We ran r2SCAN+rVV10 on a free-standing θ-Al2O3(100) slab (C2/m) with 6 cation layers (indexed with a = 11.8 Å, b = 2.9 Å, c = 5.6 Å, (2×1) slab, each surface with 2 adsorbed HF per 33 Å²) (remark: not checked against measurements) and found that its average bond distance of surface fluorine coordinated by 1 cation is 1.75 angstrom, its Bader charge averaged over surface F atoms with 1 cation–F bond is -0.85 e, its mean cation–F bond length for 3-coordinate F at the surface is 2.08 angstrom, its mean Bader charge qB of μ_3-F at the surface is -0.90 e, its mean cation–O bond length for 3-coordinate O at the surface is 1.82 angstrom and its mean Bader charge qB of μ_3-O at the surface is -1.65 e.